crystal	symmetry	system	theory	remark	isotropic part of the ²⁹Si hyperfine tensor [MHz]	silicon-29 dipolar hyperfine coupling constant (A∥ − A_iso)/2 [MHz]
4H-CSi	P6_3mc	Cr_Si defect, 4H polytype, charge 0, spin 1, on the quasi-cubic site of Si, about C3v symmetry, nucleus: Si with 4 C at 1.88 to 1.90 Å, 3.12 Å from the atom with the most spin, mean of 3 alike	r²SCAN on HSE06 geometries	the isotropic part lacks core polarization	-15.1	-1.15